Computed values

Formula & Space group & System & Method & Lattice constant a [Å] & Lattice constant b [Å] & Lattice constant c [Å] & Mean distance from the doped site to its 6 nearest neighbours [Å] & Change in volume per atom [%] \\
\hline
BiSbAs$_2$ & Pm & tin-for-arsenic substitution (next to 2 Bi and 4 Sb), 1 in 16 & DFT (r2SCAN) & 4.533 & 4.114 & 6.158 & 3.119 & 1.887 \\